Crystal, Space group, System, Functional, Remark, Result
m-zirconium oxide, -, "N-on-O substitution next to an O-site vacancy, lowest-energy configuration for each charge state", r²SCAN, the supercell may bias an open shell's anisotropy; not checked against measurements, "algebraically smallest eigenvalue of P_ij, the elastic dipole tensor, in the 0 charge state (positive if the crystal expands) -0.8 eV; P_2 (q = 0), elastic dipole tensor eigenvalue with P_1 ≤ P_2 ≤ P_3 (positive for expansion) 0.3 eV; maximum eigenvalue of the elastic dipole tensor P_ij for q = 0 (positive = expansive) 1.8 eV"
Ge(110):H, -, "reaction SiH4(g) + H* → SiH3* + H2(g) (exchange with a surface group; the molecule's Si atom gives one of its own H atoms to the leaving group, and takes the surface's) at a surface Ge atom, surface cell area 1.36 nm²", ωB97M-V//r²SCAN+rVV10 with a CCSD(T) cluster correction, not checked against measurements, "precursor-state adsorption energy before reaction (negative = bound) -0.16 eV; reaction energy with both reactants and products at infinite separation -0.22 eV; E_rxn with the gaseous product still adsorbed, relative to the separated reactants -0.27 eV; desorption energy E_des (gaseous product) 0.05 eV"
amorphous InGaZnO4 with a low mass density of 5.53 g cm⁻³, -, "In atom (bonded to 5 O; 3.89 Å from the defect) at an O vacancy (charge 0; the missing O was bonded to 1 Ga and 2 Zn; nearest metals Zn at 1.7 Å, Ga at 1.9 Å, Zn at 2.5 Å, Zn at 3.3 Å and Ga at 3.8 Å)", r²SCAN, not checked against measurements; a learned potential made the glass; it may ionize in a larger cell; with the core hole its sign may differ, "ΔE_B(In 1s, initial state) with respect to the pristine-film In average 0.07 eV; In 1s binding energy shift in the initial-state approximation, relative to the same atom without the defect 0.17 eV"
hcp Ru (21-31) twin grain boundary with N solute atoms, -, "interstitial, 1.07 solute atoms/nm²", r²SCAN, -, smallest distance between an nitrogen atom and any ruthenium atom 1.94 angstrom; Bader partial charge on the N solute -0.99 e; additional expansion perpendicular to the boundary plane vs. the clean boundary 0.06 angstrom
aqueous-phase Si–H bond breaking induced by OH⁻ in the Si(GeH3)F2–H cluster representing SiGe, -, "plus 3 explicit H2O, etchant conc. 1 M, proceeding associatively", PBE0-D3(BJ)/SMD//B3LYP-D4, "this method missed its lab check; the change with temperature is unreliable; another path, with a much lower barrier, may be taken instead", log10 of the reaction rate per bond in 1/s from the Eyring equation at 80 °C with 1 M etchant 2.9
a 4-layer stack of H-MoTe2 in AbA BcB CaC AbA stacking, -, "sites lettered from the bottom, anions in capitals", rev-vdW-DF2, not checked against measurements, separation of the closest atomic planes of layers 1 and 2 (numbered bottom to top) 3.440 angstrom; separation of the closest atomic planes of layers 2 and 3 (numbered bottom to top) 3.441 angstrom; separation of the closest atomic planes of layers 3 and 4 (numbered bottom to top) 3.440 angstrom
Hf atom at an interstitial site inside a suspended 1T-HfSe2 monolayer, -, -, rev-vdW-DF2, a further charge may be stable, most stable charge state for E_F at midgap 1 e
cubic aluminum arsenide, -, "Cl-on-As substitution, +2 charge state, 1 × 10²⁰ defects per cm³, excluding phonon scattering by free carriers", r²SCAN + T-matrix and Boltzmann transport, "this method missed its lab check on dopants that give free carriers; the defect's scattering is probably a little low; rough, as an atom is too loosely held to be harmonic", average rate of phonon scattering by defects at 0.5 THz 40 ns⁻¹; average rate of phonon scattering by defects at 1 THz 17 ns⁻¹; average rate of phonon scattering by defects at 1.5 THz 150 ns⁻¹; average rate of phonon scattering by defects at 2 THz 17 ns⁻¹; average rate of phonon scattering by defects at 3 THz 38 ns⁻¹; average rate of phonon scattering by defects at 4 THz 77 ns⁻¹
Si(001)-2×1 with all other surface sites capped by H, -, "band of the Si-H stretch of SiH bonded to Ge and two Si (one mode per cell) at the reacting site after the step SiH4(g) → SiH3* + H* (at the two atoms of one dimer (bare Si and bare Ge)), 2.4 nm² supercell", r²SCAN+rVV10, "not checked against measurements; this method's intensities are noisy on Si and Ge, and weak ones by twofold or more; the product may have lower forms", IR intensity per cell with the field normal to the surface 14 km/mol
the reaction MoCp2Cl* → MoCp2* + Cl* on Mo(110), -, -, harmonic transition-state theory on optB88-vdW//rev-vdW-DF2, "the same calculation in rev-vdW-DF2 missed its lab check on barriers; the barrier may be far too high, as the path may not begin at the reactant's lowest pose", "200 °C forward rate constant, log10(k/s⁻¹) 7.9; 300 °C forward rate constant, log10(k/s⁻¹) 8.9; 400 °C forward rate constant, log10(k/s⁻¹) 9.7; log₁₀(k_−1/s⁻¹), reverse step, per site with θ = 1 for each reacting adsorbate, T = 300 °C 5.8"
aqueous reaction of OH⁻ and N(CH3)4⁺ with Si(NH2)3-N(SiH3)2 (a model cluster for Si3N4) that breaks the Si–N bond, -, "3 extra explicit H2O, [preassociated etchant] = 1 M, associative mechanism", r²SCAN-D4/SMD//B3LYP-D4, this method missed its lab check, "Gibbs free energy of association of the separated reactants into the reactant complex at 25 °C 17.3 kJ/mol; Gibbs energy of activation Δ‡G for TS1 measured from the isolated reactants (formation of the Si-O bond, 25 °C) 52.3 kJ/mol; G_rel of the intermediate (adduct, 25 °C, separated reactants as reference) 30.8 kJ/mol; ΔG‡ of the second TS (Si–N scission with H transfer, 25 °C) measured from the separated reactants 52.0 kJ/mol; Gibbs energy ΔG of the post-reactive complex relative to the reactants at infinite separation (25 °C) -31.1 kJ/mol"
HfO2 (Pca2₁) doped with Si at 3.12% of the cation sublattice, -, "zero stress, one Hf31SiO64 SQS supercell, best unconstrained minimum-energy path found for switching 32 f.u.", LDA, not checked against measurements, polarization reversal barrier 35.0 meV per formula unit
aqueous cleavage of the Si-O bond of Si(OH)3-OH by water (helped by H3PO4), -, "plus 3 explicit H2O, etchant conc. 1 M, proceeding associatively", ωB97M-V/SMD//B3LYP-D4, this method missed its lab check, "gas-phase electronic term ΔE‡_gas of the Gibbs energy of activation at 25 °C 27.4 kJ/mol; ΔΔG‡_solv (continuum model, 25 °C) -27.1 kJ/mol; zero-point correction to the Gibbs free energy barrier at 25 °C 18.8 kJ/mol; finite-temperature enthalpy correction to the Gibbs free energy barrier (without ZPVE) at 25 °C -5.3 kJ/mol; −TΔ‡S (25 °C) 64.8 kJ/mol"
the aqueous cleavage of the Si-O bond of Si(CH3)3-OSiH3 (a cluster model of a low-k organosilicate) by water (helped by H3PO4), -, "3 further explicit waters, etchant at 1 mol/L, direct path with no adduct", r²SCAN-D4/SMD//B3LYP-D4, this method missed its lab check, "free energy of activation ΔG_act (25 °C, max. rise from reactants or any prior minimum) 101.8 kJ/mol; log10 of the reaction rate per bond in 1/s from the Eyring equation at 25 °C with 1 M etchant -5.0"
"Cu/Cu(111), single adatom at a B-type step with alternating Cu and Sb edge atoms", -, -, PBEsol, "the adatom is metastable, as it's lower once it enters or rearranges the surface; the added element's arrangement is assumed", adatom energy at the step bottom relative to the terrace -0.501 eV
"metal-insulator-metal stack (amorphous Al2O3, Mo(110) electrodes, O excess of 6.2 atoms/nm²)", -, "Mo atom (bonded to 2 O at 2.10 to 2.28 Å, 1 N at 2.11 Å and 4 Mo at 2.77 to 3.27 Å; bonded to the added N; in the electrode's outer plane) at interstitial N (1.3 Å outside the electrode's outer plane) in a stack", r²SCAN, "one small model of the interface; the stack has a lower, rebuilt form; includes a wider rearrangement of the stack", net atomic charge of Mo from Bader analysis of the ground state 0.78 e
zinc-blende GeSi, F-43m, "Se on Ge's site, ordered model, charge +1, 1 unpaired electron", HSE06, "from a small supercell, whose images affect the defect strongly", interatomic separation r(Se-Si) for the 3 Si atoms closest to Se 2.53 angstrom; Se–Si stretching force constant for the 3 nearest Si neighbors 1.6 eV/Å²; 4th shortest Se–Si interatomic distance 2.54 angstrom; bond-stretching force constant k between Se and its 4th closest Si atom 2.9 eV/Å²
NH2/NH-terminated β-Si3N4(0001) with 6.0 NH2 nm⁻² and 6.0 NH nm⁻², -, "Xe atom (no bond to the surface) of reacted XeF2 (split into Xe (with no bond to the surface), F (with no bond to the surface) and F (on Si)), adsorbed at a surface density of 0.67 × 10¹⁴ per cm²", r²SCAN ΔSCF on r²SCAN+rVV10 geometries, "its lab check passed, but had no case like this; other products may be lower", "E_B(Xe 3d5/2) (adsorbate-free surface E_vac = 0, calibrated to one experimental line) 674.28 eV"
amorphous Al2O3 with 7.2 OH per nm², -, "reaction Mo(CO)6 → Mo(CO)5* + CO at a full inhibitor layer of methanethiol (bound by MeSH + OH* → CH3S* + H2O; 4.5 per nm²), 1.11 nm² cell, gas at 10 Pa", transition-state theory on rev-vdW-DF2//r²SCAN+rVV10, "not checked against measurements; from a constrained structure, not a true saddle; one patch of a glass that a learned potential made; the slab has a lower form; with estimated vibrations", "log10 of the first-order rate constant for reaction of the adsorbed species, in s⁻¹, at 250 °C -13.9"
dissociative attachment process e + InI2 → I + InI⁻ in the gas phase, -, -, r²SCAN-D4//ωB97X-D3(BJ), not checked against measurements, thermochemical threshold E_th(0 K) 0.41 eV
antipolar o-ZrO2 (Pbca) containing 3.12% Gd and 3.12% Ga on a cation basis plus compensating V_O on 1.56% of the O sublattice, -, "zero pressure, one Zr30GdGaO63 SQS", r²SCAN+rVV10, -, effective coordination number of Gd 6.9; mean interatomic distance from Gd to its bonded neighbors 2.306 angstrom; effective coordination number of Zr 6.7; mean interatomic distance from Zr to its bonded neighbors 2.146 angstrom; effective coordination number of Ga 4.9; mean interatomic distance from Ga to its bonded neighbors 1.966 angstrom
"a-Si3N4 (4.3 NH2/nm², 4.3 NH/nm²) vs. a-SiO2 (4.1 OH/nm²)", -, "initial uptake of HfCl4 with no inhibitor, P_prec = 10 Pa", transition-state theory on r²SCAN+rVV10 (no better than guessing on published processes), "this method missed its lab check on sticking probabilities; first steps on ideal surfaces, not a film's selectivity; one patch of a glass that a learned potential made; the slab has a lower form; this approach missed its lab check on selectivity; uptake on Si3N4 may be too high", log10 of the uptake selectivity for Si3N4 over SiO2 (ratio of rates) at 150 °C 0.0; log10 of the uptake selectivity for Si3N4 over SiO2 (ratio of rates) at 250 °C 0.0; log10 of the uptake selectivity for Si3N4 over SiO2 (ratio of rates) at 350 °C 0.0
Pmmn Cu3Al(100) under a thin melt-quenched Al2O3 layer, -, "layer of 49 atoms per nm², mean of 2 samples, 92 Å² surface cell, with the a axis shorter than b", r²SCAN, not checked against measurements; a learned potential made the layer, k∥-conserving fraction of electron reflection 0.43; share of reflected electrons that change band 0.56
polar orthorhombic (Pca21) ZrO2 with Si on 6.25% of the cation sites, -, "clamped to the polar phase's (001) plane at +3% biaxial strain, in its own lowest orientation, one quasi-random Zr30Si2O64 cell", PBEsol, not checked against measurements; the best-oriented polar phase is strongly distorted, total energy referenced to the monoclinic film 72.0 meV per formula unit